Computed values

When Ba₂AgP₂ (C2/m) is calculated with r²SCAN+rVV10, the shear modulus G is 29.0 GPa, the elastic modulus is 73.4 GPa, the transverse contraction ratio is 0.27, the density is 5.36 g cm⁻³, the bulk modulus (K) is 52.2 GPa and the elastic anisotropy index Aᵁ is 0.41.